First-principles data

- Pt3PdGeSi3 (Pm): RPBE (remark: doubtful: it includes the strain energy of another functional's geometry) energy relative to the composition-weighted average of Pt4GeSi3 and Pd4GeSi3 in their Pm forms -12.45 meV/atom